First-principles data

[BEEF-vdW] UNI (#129), isolated sheet, 2 layers: magnetic moment per atom = 0.7 Bohr magnetons per atom